Relaxed structures from a DFT study of these cases:
- Cu on Ga's site with added H near the interface of amorphous HfO2 on amorphous InGaZnO4
- Cu on Ga's site near the interface of amorphous HfO2 on amorphous InGaZnO4

They can include metastable forms and reference structures, such as a clean host or a free molecule. Learned potentials proposed many of the starting structures, and made any amorphous part.

A periodic cell (CuGa19HHf40In20O160Zn20, charge -1), relaxed in r2SCAN:
261
Lattice="11 0 0 0 11 0 0 0 26.3517" pbc="T T T"
O 7.879 1.057 0.059
O 6.058 8.395 0.109
In 1.73 9.314 0.238
O 4.385 5.707 0.426
O 5.194 0.076 0.462
Ga 0.868 4.338 0.718
O 3.443 8.261 0.666
In 9.538 2.153 0.901
O 10.376 5.594 0.872
Zn 5.247 2.02 0.991
O 0.212 7.957 1.124
O 7.633 9.785 1.532
Zn 6.974 7.479 1.591
O 7.181 5.41 1.696
In 4.853 9.556 1.821
O 0.743 10.293 1.849
In 1.88 1.042 1.903
In 9.697 9.547 1.866
O 0.752 2.842 1.985
O 1.847 5.367 1.985
Zn 7.271 0.589 2.096
O 3.658 2.152 2.179
Ga 9.001 5.505 2.222
In 3.653 6.584 2.21
O 8.779 7.447 2.307
O 6.623 2.405 2.359
Ga 0.664 6.772 2.483
O 9.229 3.657 2.638
O 9.258 0.859 2.667
O 5.365 7.736 2.79
O 3.206 10.451 2.809
Zn 2.959 3.768 2.904
Zn 6.215 4.19 2.94
O 1.998 7.83 3.134
O 5.844 10.841 3.421
O 4.517 4.863 3.465
O 10.463 5.924 3.634
Ga 1.636 9.621 3.581
Zn 4.239 0.941 3.697
In 0.099 3.835 3.804
Zn 8.175 2.434 3.869
O 10.326 9.274 3.925
O 1.222 0.613 4.097
In 9.114 7.584 4.526
In 10.186 0.35 4.611
O 1.993 3.992 4.584
O 7.666 5.954 4.552
In 5.791 7.147 4.766
O 3.682 6.786 4.943
Ga 6.807 10.352 4.887
O 6.778 3.253 5.019
O 7.279 8.626 4.982
O 10.168 2.62 5.194
O 8.152 0.643 5.251
O 3.749 1.749 5.368
O 2.121 9.45 5.428
In 3.649 4.772 5.579
Ga 7.267 4.776 5.923
In 2.036 0.617 6.091
Zn 5.44 2.129 6.058
Ga 2.998 7.985 6.11
O 5.633 5.563 6.331
O 5.956 0.036 6.393
O 9.887 7.499 6.477
O 10.962 10.705 6.491
O 4.752 8.429 6.732
Zn 0.381 8.764 6.787
Ga 10.602 3.031 6.955
Ga 7.733 0.938 7.111
O 1.769 7.354 7.292
O 0.061 4.748 7.391
O 8.34 4.829 7.42
Ga 4.839 10.077 7.548
O 0.992 1.908 7.59
O 3.287 4.42 7.606
Ga 9.741 6.075 7.589
O 6.471 2.248 7.692
O 3.151 10.798 7.727
O 9.184 2.112 7.775
Zn 5.566 6.931 7.753
Zn 1.733 5.569 8.084
O 8.44 10.544 8.087
In 10.396 0.343 8.444
O 7.242 7.214 8.649
O 0.62 9.524 8.813
In 7.811 3.406 9.01
O 5.731 10.445 9.114
Zn 2.013 2.22 9.159
Zn 5.502 1.397 9.334
Ga 4.224 4.461 9.293
O 4.605 6.312 9.299
O 10.308 6.664 9.308
In 7.589 9.126 9.306
Ga 2.4 9.995 9.277
O 3.962 2.585 9.579
O 3.615 8.74 9.665
O 2.364 5.435 10.047
O 6.122 4.352 10.105
Ga 10.954 8.32 10.069
O 2.193 0.461 10.327
O 7.147 1.804 10.263
O 10.162 0.909 10.406
O 9.229 3.892 10.468
Ga 3.181 7.146 10.477
In 6.389 6.512 10.571
O 9.345 9.022 10.593
Ga 9.688 5.649 10.733
O 1.39 2.793 10.924
Cu 4.99 9.978 10.88
O 1.429 7.944 11.11
O 6.673 8.585 11.125
In 8.389 0.608 11.36
Zn 0.684 0.581 11.621
In 3.332 1.915 11.618
Ga 1.697 4.47 11.603
O 8.243 6.294 11.632
Zn 6.491 3.092 11.838
O 0.022 5.248 11.926
O 4.516 6.862 11.91
O 3.485 4.059 12.071
O 5.239 1.614 12.339
In 9.82 3.248 12.447
H 5.274 0.633 12.465
In 8.547 8.388 12.495
O 0.23 9.949 12.593
O 4.601 9.976 12.731
O 7.972 2.165 12.875
Ga 4.452 5.322 12.905
Ga 1.018 8.336 12.978
O 8.116 10.492 13.042
O 10.726 1.567 13.201
O 6.148 4.549 13.19
Zn 5.563 8.42 13.214
O 2.481 0.972 13.269
O 10.376 7.476 13.39
O 2.002 6.707 13.47
O 1.175 3.913 13.598
Zn 7.743 5.786 13.693
O 7.164 7.609 13.809
Zn 10.158 10.717 13.931
O 9.383 4.61 14.005
Hf 0.227 5.724 14.138
Zn 3.321 10.345 14.099
Hf 1.374 2.118 14.465
Hf 7.391 1.01 14.616
O 4.225 5.529 14.746
O 1.888 8.906 14.693
O 5.664 2.298 15.144
Hf 3.005 7.165 15.249
O 4.695 8.284 15.153
Hf 5.672 4.275 15.393
O 8.905 10.901 15.423
O 0.621 0.328 15.526
O 8.406 2.384 15.717
O 7.34 5.248 15.715
O 6.067 10.865 15.724
O 2.848 2.599 15.841
O 1.646 5.675 15.84
O 0.051 2.809 15.937
O 10.194 6.034 15.926
O 3.334 10.748 16.029
Hf 9.19 4.283 16.197
Hf 4.514 1.273 16.528
Hf 9.967 1.164 16.575
Hf 5.808 9.033 16.665
Hf 1.325 9.771 16.68
O 7.511 8.103 16.893
O 2.412 7.894 17.113
O 10.812 8.294 17.111
O 5.381 4.311 17.343
Hf 0.601 6.44 17.434
Hf 1.761 3.371 17.468
O 10.891 4.359 17.654
O 5.067 7.405 17.813
O 10.466 10.626 17.841
O 5.849 1.484 18.046
O 8.31 4.626 17.973
Hf 6.742 6.114 18.101
Hf 9.036 8.787 18.109
O 9.326 2.01 18.308
O 3.47 2.301 18.262
O 2.255 10.299 18.332
O 5.11 9.92 18.468
O 2.121 5.159 18.551
O 7.971 10.436 18.576
O 1.028 2.011 18.671
Hf 3.551 8.52 18.971
Hf 5.222 3.238 19.14
O 8.118 7.2 19.156
Hf 9.83 3.81 19.302
O 10.593 6.136 19.313
Hf 9.654 0.453 19.643
Hf 6.302 0.253 19.723
Hf 2.553 0.864 19.673
O 5.84 5.326 19.68
O 1.664 7.788 19.663
O 9.972 8.905 19.971
O 6.843 2.526 20.162
O 4.554 1.277 20.369
Hf 1.391 5.779 20.361
O 8.638 4.809 20.543
O 0.5 0.178 20.607
O 4.271 7.607 20.616
O 2.994 9.934 20.594
O 0.434 4.05 20.73
O 9.679 2.235 20.771
O 4.168 3.841 20.779
O 8.096 0.191 20.933
Hf 9.259 6.731 20.879
Hf 0.794 9.128 21.015
O 2.269 2.003 21.388
O 5.976 9.921 21.424
Hf 4.685 5.735 21.561
Hf 7.551 3.547 21.729
O 0.165 7.036 21.742
O 7.892 7.837 21.848
Hf 0.378 2.257 21.871
O 2.56 5.952 21.972
Hf 4.179 9.228 22.23
Hf 4.13 2.34 22.309
O 6.516 5.207 22.272
Hf 7.89 9.787 22.389
O 2.075 8.699 22.588
O 10.057 9.555 22.566
O 4.028 0.224 22.832
O 6.166 2.428 22.873
O 8.959 5.653 22.867
O 5.082 7.387 23.067
O 4.149 4.29 23.2
O 8.72 2.898 23.261
O 0.599 0.82 23.448
Hf 1.532 6.971 23.437
O 0.408 3.405 23.523
Hf 7.254 6.725 23.55
O 8.51 0.121 24.015
O 7.245 8.767 24.113
O 3.26 2.122 24.29
Hf 9.684 4.431 24.348
Hf 10.394 10.417 24.367
O 3.962 9.263 24.501
O 6.117 0.313 24.563
Hf 7.314 1.998 24.573
O 0.099 6.027 24.594
O 2.952 6.34 24.693
Hf 4.121 0.239 24.859
O 5.894 5.843 24.873
O 0.614 8.634 24.882
Hf 1.195 2.062 24.999
Hf 3.992 4.345 25.164
O 8.487 6.361 25.263
Hf 4.582 7.417 25.306
O 8.223 3.619 25.604
O 5.562 3.067 25.726
Hf 7.265 10.028 25.79
O 10.793 0.802 25.921
O 10.734 3.336 25.924
Hf 10.156 7.274 25.863
O 9.299 9.252 25.904
O 2.251 3.691 26.002
O 2.38 0.382 26.106
Zn 6.823 4.822 26.249

A periodic cell (CuGa19HHf40In20O160Zn20, charge -1), relaxed in r2SCAN:
261
Lattice="11 0 0 0 11 0 0 0 26.3517" pbc="T T T"
O 7.879 1.059 0.061
O 6.058 8.396 0.11
In 1.729 9.315 0.242
O 4.385 5.707 0.427
O 5.194 0.076 0.466
Ga 0.865 4.338 0.72
O 3.442 8.261 0.667
In 9.538 2.152 0.903
O 10.373 5.594 0.873
Zn 5.244 2.021 0.991
O 0.211 7.957 1.127
O 7.629 9.787 1.535
Zn 6.971 7.475 1.589
O 7.178 5.408 1.696
In 4.852 9.555 1.824
In 1.876 1.041 1.905
In 9.693 9.546 1.867
O 0.739 10.293 1.851
O 0.746 2.84 1.986
O 1.844 5.366 1.988
Zn 7.266 0.587 2.103
O 3.654 2.151 2.18
Ga 8.998 5.504 2.223
In 3.649 6.583 2.208
O 8.775 7.446 2.307
O 6.618 2.404 2.361
Ga 0.661 6.772 2.486
O 9.226 3.657 2.639
O 9.253 0.862 2.673
O 5.362 7.734 2.789
O 3.202 10.448 2.811
Zn 2.958 3.767 2.907
Zn 6.212 4.189 2.942
O 1.996 7.83 3.134
O 5.84 10.838 3.432
O 4.514 4.864 3.467
O 10.46 5.923 3.634
Ga 1.632 9.62 3.586
Zn 4.233 0.938 3.697
In 0.095 3.834 3.806
Zn 8.172 2.431 3.866
O 10.32 9.272 3.926
O 1.219 0.608 4.101
O 7.662 5.951 4.548
In 9.107 7.583 4.525
In 10.18 0.349 4.613
O 1.99 3.989 4.585
In 5.785 7.143 4.764
O 3.677 6.784 4.948
Ga 6.793 10.346 4.904
O 6.777 3.251 5.014
O 7.273 8.622 4.985
O 10.168 2.616 5.196
O 8.143 0.638 5.253
O 3.745 1.745 5.368
O 2.109 9.442 5.436
In 3.642 4.772 5.584
Ga 7.264 4.774 5.92
Zn 5.438 2.126 6.05
In 2.032 0.612 6.097
Ga 2.994 7.98 6.12
O 5.63 5.56 6.327
O 5.953 0.026 6.42
O 9.884 7.497 6.475
O 10.951 10.705 6.492
O 4.752 8.431 6.728
Zn 0.378 8.761 6.782
Ga 10.604 3.024 6.958
Ga 7.732 0.94 7.108
O 1.758 7.337 7.287
O 0.06 4.741 7.392
O 8.335 4.837 7.418
O 0.99 1.902 7.601
O 3.279 4.401 7.608
Ga 9.745 6.073 7.586
Ga 4.829 10.062 7.577
O 6.474 2.261 7.679
Zn 5.568 6.931 7.746
O 3.147 10.8 7.73
O 9.179 2.114 7.776
Zn 1.732 5.558 8.089
O 8.426 10.551 8.098
In 10.388 0.337 8.446
O 7.234 7.234 8.654
O 0.61 9.521 8.807
In 7.811 3.416 9.006
Zn 2.012 2.214 9.171
O 5.711 10.459 9.151
Zn 5.5 1.409 9.284
Ga 4.203 4.466 9.306
O 4.603 6.305 9.278
O 10.308 6.657 9.305
In 7.581 9.139 9.326
Ga 2.394 9.975 9.275
O 3.966 2.581 9.587
O 3.607 8.706 9.592
O 6.13 4.372 10.104
O 2.385 5.397 10.057
Ga 10.953 8.312 10.064
O 2.196 0.442 10.322
O 7.102 1.829 10.271
O 10.129 0.915 10.4
O 9.219 3.897 10.472
Ga 3.185 7.141 10.465
In 6.383 6.525 10.569
O 9.35 9.017 10.595
Ga 9.689 5.651 10.739
O 1.403 2.745 10.95
Cu 4.958 10.056 10.915
O 1.437 7.933 11.089
O 6.663 8.605 11.138
In 8.349 0.64 11.357
Zn 0.671 0.635 11.589
In 3.42 1.81 11.593
Ga 1.714 4.422 11.624
O 8.243 6.308 11.632
Zn 6.518 3.178 11.81
O 0.033 5.233 11.919
O 4.524 6.813 11.877
O 3.494 4.008 12.096
O 5.319 1.729 12.478
In 9.831 3.266 12.46
In 8.541 8.4 12.493
O 4.325 9.733 12.637
O 0.303 9.986 12.584
O 7.999 2.196 12.864
Ga 4.44 5.303 12.904
Ga 1.053 8.355 12.96
O 8.145 10.508 13.038
O 10.759 1.584 13.201
O 6.162 4.588 13.212
Zn 5.526 8.395 13.179
O 2.583 1.034 13.323
H 5.112 1.98 13.399
O 10.393 7.503 13.365
O 2.016 6.73 13.468
O 1.182 3.939 13.612
Zn 7.744 5.821 13.708
O 7.146 7.641 13.806
Zn 10.204 10.724 13.915
O 9.383 4.638 14.009
Hf 0.232 5.753 14.134
Zn 3.323 10.343 14.11
Hf 1.393 2.138 14.464
Hf 7.422 0.994 14.588
O 4.225 5.541 14.748
O 1.862 8.906 14.732
O 5.625 2.316 15.086
O 4.698 8.297 15.172
Hf 3.007 7.186 15.258
Hf 5.676 4.304 15.396
O 8.937 10.908 15.402
O 0.642 0.348 15.533
O 8.402 2.39 15.705
O 7.34 5.278 15.736
O 6.085 10.888 15.708
O 1.647 5.697 15.838
O 2.853 2.62 15.857
O 0.054 2.824 15.937
O 10.197 6.05 15.926
O 3.356 10.756 16.038
Hf 9.197 4.295 16.195
Hf 4.51 1.292 16.53
Hf 9.975 1.179 16.569
Hf 5.815 9.053 16.665
Hf 1.32 9.778 16.687
O 7.519 8.122 16.89
O 2.417 7.9 17.132
O 10.814 8.303 17.122
O 5.376 4.3 17.34
Hf 0.606 6.451 17.437
Hf 1.761 3.379 17.478
O 10.894 4.372 17.653
O 5.081 7.416 17.817
O 10.467 10.638 17.836
O 5.85 1.492 18.04
O 8.317 4.631 17.973
Hf 6.749 6.125 18.099
Hf 9.038 8.796 18.112
O 9.328 2.021 18.302
O 3.469 2.303 18.27
O 2.26 10.306 18.336
O 5.116 9.928 18.473
O 2.124 5.167 18.555
O 7.975 10.449 18.576
O 1.025 2.02 18.68
Hf 3.555 8.528 18.971
Hf 5.224 3.243 19.144
O 8.119 7.208 19.156
Hf 9.832 3.82 19.301
O 10.594 6.142 19.317
Hf 9.656 0.466 19.64
Hf 6.305 0.259 19.726
Hf 2.554 0.869 19.677
O 5.841 5.327 19.673
O 1.667 7.795 19.67
O 9.973 8.911 19.974
O 6.846 2.529 20.162
O 4.558 1.283 20.372
Hf 1.392 5.787 20.365
O 8.637 4.816 20.543
O 0.499 0.184 20.609
O 4.274 7.612 20.618
O 2.996 9.94 20.599
O 0.435 4.057 20.734
O 9.678 2.245 20.77
O 4.169 3.846 20.782
O 8.101 0.195 20.934
Hf 9.26 6.736 20.881
Hf 0.794 9.134 21.019
O 2.27 2.008 21.393
O 5.979 9.928 21.426
Hf 4.687 5.74 21.561
Hf 7.555 3.55 21.729
O 0.165 7.041 21.747
O 7.892 7.841 21.848
Hf 0.378 2.263 21.872
O 2.562 5.957 21.976
Hf 4.18 9.232 22.232
Hf 4.131 2.344 22.312
O 6.517 5.211 22.27
Hf 7.893 9.791 22.389
O 2.076 8.704 22.592
O 10.058 9.557 22.57
O 4.029 0.229 22.835
O 6.169 2.432 22.874
O 8.96 5.656 22.867
O 5.083 7.391 23.069
O 4.15 4.293 23.202
O 8.724 2.9 23.26
O 0.597 0.824 23.449
Hf 1.532 6.975 23.44
O 0.41 3.409 23.525
Hf 7.254 6.728 23.551
O 8.51 0.125 24.016
O 7.246 8.771 24.114
O 3.26 2.125 24.294
Hf 9.684 4.434 24.349
Hf 10.394 10.42 24.37
O 3.964 9.266 24.502
O 6.117 0.317 24.566
Hf 7.317 1.999 24.573
O 0.1 6.03 24.596
O 2.951 6.343 24.696
Hf 4.121 0.241 24.861
O 5.894 5.846 24.873
O 0.613 8.637 24.886
Hf 1.194 2.064 25
Hf 3.989 4.347 25.166
O 8.486 6.365 25.263
Hf 4.582 7.419 25.305
O 8.221 3.622 25.601
O 5.559 3.07 25.729
Hf 7.263 10.031 25.792
O 10.794 0.804 25.925
O 10.732 3.337 25.925
Hf 10.155 7.276 25.865
O 9.298 9.255 25.908
O 2.248 3.693 26.005
O 2.379 0.382 26.108
Zn 6.819 4.82 26.249

A periodic cell (CuGa19HHf40In20O160Zn20, charge -1), relaxed in r2SCAN:
261
Lattice="11 0 0 0 11 0 0 0 26.3517" pbc="T T T"
O 7.859 1.053 0.068
O 6.041 8.39 0.117
In 1.73 9.306 0.228
O 4.376 5.699 0.436
O 5.182 0.074 0.453
Ga 0.853 4.339 0.717
O 3.433 8.253 0.671
In 9.521 2.157 0.903
O 10.353 5.58 0.863
Zn 5.247 2.014 1.01
O 0.217 7.944 1.121
O 7.615 9.774 1.537
Zn 6.971 7.492 1.604
O 7.166 5.413 1.719
In 4.839 9.555 1.816
O 0.744 10.28 1.834
In 1.869 1.034 1.903
In 9.69 9.565 1.854
O 0.747 2.841 1.982
O 1.837 5.369 1.974
Zn 7.279 0.593 2.089
O 3.648 2.139 2.174
Ga 8.99 5.496 2.219
In 3.648 6.581 2.223
O 8.783 7.445 2.291
O 6.626 2.405 2.374
Ga 0.658 6.768 2.483
O 9.277 0.814 2.627
O 9.214 3.645 2.644
O 5.359 7.739 2.796
O 3.194 10.438 2.819
Zn 2.934 3.757 2.872
Zn 6.22 4.188 2.976
O 1.991 7.82 3.138
O 5.828 10.845 3.376
O 4.498 4.843 3.451
O 10.451 5.915 3.624
Ga 1.61 9.61 3.569
Zn 4.225 0.934 3.703
In 0.088 3.831 3.799
Zn 8.157 2.444 3.903
O 10.338 9.265 3.91
O 1.209 0.604 4.083
In 9.116 7.586 4.508
In 10.174 0.34 4.598
O 1.982 3.991 4.556
O 7.662 5.973 4.567
In 5.794 7.182 4.777
Ga 6.814 10.371 4.825
O 3.682 6.784 4.917
O 6.741 3.3 5.02
O 7.296 8.651 4.962
O 8.142 0.675 5.202
O 10.144 2.592 5.158
O 3.725 1.75 5.362
O 2.065 9.421 5.425
In 3.659 4.764 5.526
Ga 7.25 4.806 5.946
In 2.013 0.606 6.075
Zn 5.407 2.145 6.083
Ga 2.987 7.975 6.085
O 5.935 0.078 6.289
O 5.632 5.622 6.35
O 9.913 7.477 6.45
O 10.937 10.712 6.485
O 4.74 8.464 6.683
Zn 0.384 8.77 6.744
Ga 10.602 2.965 6.916
Ga 7.701 0.914 7.087
O 0.095 4.691 7.254
O 1.798 7.329 7.303
O 8.326 4.872 7.444
O 3.28 4.341 7.522
Ga 9.813 6.015 7.514
Ga 4.859 10.132 7.479
O 0.978 1.87 7.573
O 6.481 2.236 7.679
O 3.136 10.768 7.686
O 9.188 2.086 7.763
Zn 5.5 6.999 7.763
Zn 1.74 5.51 8.016
O 8.442 10.482 7.972
In 10.344 0.288 8.475
O 0.652 9.485 8.76
O 7.044 7.338 8.856
In 7.83 3.357 8.987
O 5.741 10.473 9.005
Zn 2.011 2.199 9.107
Ga 4.234 4.37 9.179
O 4.514 6.243 9.216
O 10.363 6.535 9.239
Ga 2.41 9.988 9.232
In 7.537 9.249 9.358
Zn 5.518 1.328 9.473
O 3.927 2.533 9.517
O 3.652 8.738 9.693
O 6.076 4.287 9.966
O 2.289 5.388 9.971
Ga 0.027 8.192 9.956
O 2.132 0.427 10.308
O 7.207 1.842 10.286
Ga 3.161 7.056 10.395
O 9.974 0.79 10.453
O 9.172 3.914 10.504
In 6.322 6.314 10.548
O 9.447 8.832 10.517
Ga 9.661 5.666 10.73
O 1.324 2.769 10.87
O 1.48 7.89 11.049
Cu 4.358 9.491 11.271
O 7.075 9.578 11.332
In 8.151 0.42 11.459
Zn 0.559 0.552 11.546
Ga 1.654 4.452 11.533
In 3.237 1.92 11.571
O 8.176 6.37 11.557
O 5.198 1.389 11.846
O 4.586 6.808 11.785
Zn 6.44 2.979 11.865
O 0.022 5.291 11.898
O 3.479 4.059 11.972
H 5.171 0.544 12.387
In 9.697 3.145 12.417
In 8.701 8.492 12.488
O 0.37 9.976 12.652
Ga 4.426 5.31 12.856
Ga 1.101 8.337 12.928
O 7.884 2.07 12.952
O 4.723 10.082 12.974
O 6.135 4.523 13.086
O 10.815 1.616 13.207
O 2.623 1.036 13.342
O 10.452 7.495 13.357
O 8.46 10.54 13.354
O 1.291 3.977 13.537
O 2.075 6.749 13.456
Zn 5.767 8.64 13.505
Zn 7.747 5.779 13.595
O 7.281 7.638 13.722
O 9.42 4.601 13.934
Hf 0.264 5.73 14.076
Zn 10.337 10.766 14.062
Zn 3.287 10.384 14.208
Hf 1.448 2.209 14.428
O 4.256 5.541 14.691
O 1.945 8.914 14.745
Hf 7.568 0.939 14.776
O 5.745 2.289 15.124
Hf 3.039 7.171 15.271
O 4.765 8.259 15.253
Hf 5.679 4.264 15.366
O 0.726 0.348 15.567
O 7.365 5.215 15.572
O 9.037 10.911 15.723
O 8.578 2.405 15.757
O 2.946 2.666 15.828
O 1.682 5.68 15.831
O 6.143 10.863 15.792
O 0.196 2.874 15.919
O 10.234 6.058 15.862
Hf 9.191 4.34 16.15
O 3.427 10.749 16.133
Hf 4.558 1.322 16.535
Hf 10.143 1.244 16.71
Hf 1.341 9.754 16.724
Hf 5.8 9.087 16.783
O 7.5 8.143 16.923
O 2.414 7.885 17.142
O 10.814 8.311 17.119
O 5.423 4.336 17.323
Hf 1.79 3.408 17.429
Hf 0.598 6.444 17.413
O 10.875 4.375 17.645
O 8.296 4.702 17.918
O 5.055 7.436 17.893
O 10.496 10.637 17.957
O 5.852 1.508 18.073
Hf 9.044 8.851 18.116
Hf 6.724 6.161 18.159
O 3.473 2.349 18.281
O 9.312 2.04 18.38
O 2.26 10.277 18.374
O 1.028 1.941 18.5
O 2.107 5.196 18.543
O 5.106 9.938 18.579
O 7.952 10.458 18.653
Hf 3.529 8.533 19.025
Hf 5.224 3.271 19.153
O 8.103 7.256 19.174
Hf 9.797 3.87 19.3
O 10.579 6.155 19.304
Hf 9.608 0.491 19.707
Hf 2.537 0.882 19.667
O 5.81 5.357 19.699
O 1.651 7.811 19.702
Hf 6.283 0.277 19.786
O 9.96 8.888 20
O 6.831 2.566 20.189
O 4.537 1.297 20.385
Hf 1.372 5.8 20.358
O 8.586 4.862 20.512
O 0.471 0.229 20.63
O 2.961 9.966 20.637
O 0.431 4.046 20.68
O 4.246 7.63 20.671
O 9.634 2.301 20.824
O 4.156 3.858 20.787
Hf 9.249 6.773 20.873
O 8.067 0.231 21.008
Hf 0.773 9.16 21.046
O 2.25 2.033 21.367
O 5.962 9.93 21.471
Hf 4.661 5.742 21.592
Hf 7.58 3.568 21.76
O 0.145 7.034 21.756
Hf 0.362 2.281 21.885
O 7.886 7.839 21.879
O 2.535 5.946 21.979
Hf 4.119 2.354 22.313
O 6.495 5.21 22.281
Hf 4.154 9.239 22.263
Hf 7.866 9.791 22.428
O 2.054 8.7 22.61
O 10.055 9.569 22.571
O 4.007 0.242 22.843
O 6.158 2.45 22.879
O 8.928 5.6 22.861
O 5.068 7.389 23.099
O 4.132 4.302 23.209
O 8.706 2.888 23.315
Hf 1.512 6.964 23.445
O 0.586 0.832 23.451
O 0.401 3.425 23.528
Hf 7.24 6.711 23.561
O 8.499 0.106 24.043
O 7.233 8.755 24.137
O 3.249 2.138 24.296
Hf 9.659 4.438 24.384
Hf 10.386 10.423 24.381
O 3.947 9.273 24.514
O 6.108 0.31 24.554
Hf 7.285 2.008 24.596
O 0.08 6.031 24.602
O 2.935 6.34 24.704
Hf 4.111 0.253 24.868
O 5.883 5.832 24.887
O 0.595 8.634 24.887
Hf 1.184 2.065 25.003
Hf 3.977 4.344 25.174
O 8.482 6.347 25.256
Hf 4.571 7.413 25.313
O 5.546 3.056 25.733
O 8.205 3.618 25.652
Hf 7.248 10.027 25.799
O 10.783 0.802 25.927
O 10.724 3.328 25.926
Hf 10.142 7.279 25.875
O 9.289 9.252 25.918
O 2.237 3.693 26.008
O 2.367 0.386 26.103
Zn 6.792 4.818 26.28
